Calculated properties

[DFT (r2SCAN)] non-crystalline InGaZnO4 formed by cooling at 3 kelvin per picosecond, Ga atom (bonded to 4 O; 3.95 Å from the defect) at an O vacancy holding one H (charge +1; as H on metal; the missing O was bonded to 1 In, 1 Ga and 1 Zn; nearest metals Zn at 1.8 Å, In at 2.0 Å, Ga at 2.5 Å, Ga at 3.3 Å and In at 3.7 Å) (remark: not checked against measurements; a learned potential made the glass; without the cell's charged background, about 0.2 eV higher per unit of positive charge; with the core hole its sign may differ): Ga 1s binding energy shift without final-state effects, relative to the Ga average in the defect-free film = 0.29 eV, change in the atom's initial-state Ga 1s binding energy on introducing the defect = -0.03 eV
[r²SCAN+rVV10 on rev-vdW-DF2 geometries] bare Pt(111) surface, ordered monolayer of the phosphonic acid C6H6F9O3P (R-PO(OH)2 → RPO3H* + ½ H2, R = 1H,1H,2H,2H-perfluorohexyl), coverage 2.5 molecules nm⁻², 1 per surface cell (remark: not checked against measurements): energy of reaction per attached molecule starting from the unfunctionalised substrate and the gas (negative if downhill) = -1.53 eV, work function of the surface without the monolayer = 5.83 eV
[harmonic transition-state theory on rev-vdW-DF2] dissociation of adsorbed SiHBr3 into adsorbed SiHBr2 and Br on Mo/Si-terminated tetragonal MoSi2(110) (remark: this method missed its lab check on barriers; it probably has a faster way to split; the saddle is mainly another motion than the bond's breaking; further bonds break past the saddle): log10(kf/s⁻¹) at 200 °C = 10.3, log10(kf/s⁻¹) at 300 °C = 10.8, log10(kf/s⁻¹) at 400 °C = 11.1, 300 °C reverse rate constant per site at unit coverages, log10(k/s⁻¹) = 6.6, base-10 logarithm of the reactive sticking coefficient at 300 °C = 0.0
[DFT (r2SCAN)] Ni2Si (Pnma), S_i migration (remark: not checked against measurements; the small cell strains the interstitial, raising its energy; the small cell strains the saddle, raising its energy; an unconverged hop may be higher): activation barrier for 3D migration neglecting zero-point vibrational energy = 0.57 eV, Em (3D diffusion, with ZPE) = 0.56 eV
[RPBE] Cr at the coincidence interface of Mo(110) with bcc Ta(110), one solute atom per 0.63 nm², matched at 9:8 surface cells, rotated by 19.5°, Ta strained by 1.1% and 1.1% (remark: the same calculation in r2SCAN missed its lab check; an idealized interface, with no sites tried inside the Ta; an atom of the conductor has entered the other material): ΔW_sep per solute atom (Rice-Wang), solute on the Mo fracture surface, negative for embrittlement = -0.09 eV
[r²SCAN+rVV10] short-circuited Ru(0001)/Pca2_1-HfO2(111)/Ru(0001) heterostructure, 6 cation planes thick, hcp Ru strained to fit the film, abrupt single-domain model, polarization counted from cubic fluorite, with 1 O added for each outermost cation at its top interface, polarized toward the top interface (remark: not checked against measurements): out-of-plane polarization change ΔPz from cubic fluorite to the film-center structure at zero field = 39.6 μC/cm², dielectric displacement at the film centre = 42.3 μC/cm², mid-film ε⊥ (vs. bulk clamped to the film's in-plane lattice) = 0.0 %, average out-of-plane polar cation–anion displacement in the bulk = 0.17 Å
[r²SCAN molecular dynamics] α-quartz SiO2(10-10) with 7.6 vicinal silanols per nm², recoil ejection of Si(OH) from the surface, 26.13 eV kick of the Si(OH) group as a whole away from the surface along its normal, attached through 3 Si-O bonds, Si 1.35 Å below the topmost atom, 1.31 nm² cell at 0 K, one trajectory, fragment = kicked atoms with any co-departing ligands, minus dropped ones: normal-component kinetic energy of the leaving fragment at 5.13 fs = 23.28 eV, normal-component kinetic energy of the leaving fragment at 10.42 fs = 18.24 eV, normal-component kinetic energy of the leaving fragment at 17.06 fs = 13.02 eV, normal-component kinetic energy of the leaving fragment at 23.34 fs = 9.95 eV, normal-component kinetic energy of the leaving fragment at 32.02 fs = 6.70 eV, normal-component kinetic energy of the leaving fragment at 42.38 fs = 3.76 eV
[binary-encounter-Bethe (BEB) theory on G0W0 levels//ωB97X-D3(BJ)] gaseous PH2, name: phosphorus dihydride (remark: this method missed its lab check): peak electron-impact total ionization cross section (TICS) = 4.76 Å²
[HSE06 on r²SCAN geometries] amorphous In-Zn-O with In:Zn = 2:1, O atom (bonded to 4 In; to 3 In without the defect; 3.08 Å from the defect) at an O vacancy holding two H (charge +2; as one H on metal and a hydroxyl; the missing O was bonded to 3 In and 1 Zn; nearest metals In at 2.1 Å, In at 2.1 Å, In at 2.6 Å, Zn at 2.9 Å and In at 3.2 Å) (remark: such values missed their lab check; a learned potential made the glass): C_Q (e²qQ/h) of ¹⁷O = 2.41 MHz
[r²SCAN-D4//ωB97X-D3(BJ)] the gas-phase protolysis Ga(C2H5)(CH3O)2 + CH3OH → Ga(CH3O)3 + C2H6: reaction enthalpy ΔHr (298 K) = -60.0 kJ/mol
[r²SCAN+rVV10] Ir(111) covered by a quarter monolayer of fcc-hollow O in a (2×2) structure, band of the bend of CH bonded to two C and Ir (mixed with the C-C stretch of CH bonded to two C and Ir; the highest in wavenumber of 6 such; one mode per cell) at the reacting site after the step RuCp2 → Ru(C5H5)* + C5H5*, cell area 1.0 nm² (remark: the product may have lower forms): relative contribution of the named vibration to the band = 49 %
[RPBE//rev-vdW-DF2] cleavage of NH2* into NH* + H* on a D0₂₃ ZrAl3(110) slab terminated by Al (remark: not checked against measurements): reaction energy for separately adsorbed reactants and products = 0.36 eV
[transition-state theory on r²SCAN+rVV10] non-crystalline La2Si2O7, one Kr atom (remark: not checked against measurements; a learned potential made the glass; uncertain by an order of magnitude or more; a real film may be far more permeable; in some cells a lower path may be missing, or the top is approximate, as no saddle converged, or what the saddle joins is unconfirmed, or one of the path's saddles is unconfirmed, so the barrier may be too low, or the energy may include a settling of the glass, or the gas only turns or shifts at the saddle): log10 of the permeability coefficient in mol/(m·s·Pa) at infinite dilution and 25 °C, median over 5 simulation cells = -71.3, log10 of the permeability coefficient in mol/(m·s·Pa) at infinite dilution and 200 °C, median over 5 simulation cells = -50.2, log10 of the permeability coefficient in mol/(m·s·Pa) at infinite dilution and 400 °C, median over 5 simulation cells = -39.6, log10 of the permeability coefficient in mol/(m·s·Pa) at infinite dilution and 900 °C, median over 5 simulation cells = -28.9
[HSE06-D3(BJ)//r²SCAN+rVV10] otherwise clean GaP(110) surface, reaction AsH2C(CH3)3(g) + Cl* → AsHC(CH3)3* + HCl(g) (exchange with a surface group; the molecule's H atom bonds to the surface group's Cl atom, and the rest of the molecule stays on the surface) at a surface Ga atom, H on an adjacent P atom, 1.25 nm² surface cell (remark: its k-points omit Γ, so the gap may be too wide): theoretical HOMO–LUMO gap of the thin slab before reaction (including surface states) = 2.39 eV, pre-reaction HOMO level of the slab relative to E_vac = -6.27 eV, lowest unoccupied orbital energy of the unreacted slab on the vacuum scale = -3.88 eV, theoretical HOMO–LUMO gap of the thin slab after reaction (including surface states, any gaseous by-product removed) = 2.06 eV, vacuum-aligned highest occupied eigenvalue of the slab in the final state without any gas-phase product = -5.55 eV, position of the reacted slab's lowest empty electronic state relative to E_vac after release of any product gas = -3.49 eV
[hybrid DFT (HSE06)] alpha-Al2O3 (R-3c), nearest-neighbor C_Al–Ca_Al pair, lowest-energy configuration for each charge state (remark: not checked against measurements): ΔV_rel (q = -2, EF = EV) = 17.1 Å^3, trace of the relaxation volume tensor for q = -2, EF at the CBM = 0.7 Å^3, formation energy shift per percent of tensile biaxial (001) strain, q = -2, at EF = EV = -708 meV/%, lowest slope of formation energy vs. tensile strain among defect orientations, uniaxial stress along [100], charge -2, Fermi level at the valence band maximum = -354 meV/%, formation energy change per unit tensile strain under [100] uniaxial stress, highest value over orientations, q = -2, EF at the valence band maximum = -173 meV/%
[DFT (r2SCAN)] amorphous In-Ga oxide (In:Ga = 3:1), Ga atom (bonded to 5 O; to 6 O without the defect; 3.49 Å from the defect) at interstitial H (charge -1; as a hydroxyl; nearest metals In at 2.4 Å, In at 2.6 Å, In at 2.8 Å, In at 2.8 Å and In at 3.5 Å) (remark: such values missed their lab check; a learned potential made the glass; it may ionize in a larger cell; metals trap two of the electrons, and in HSE06 such forms are almost never as stable as charge +1; includes a lasting rearrangement of the glass): quadrupole interaction constant C_Q of the ⁷¹Ga nucleus = -21.3 MHz, ηQ = 0.40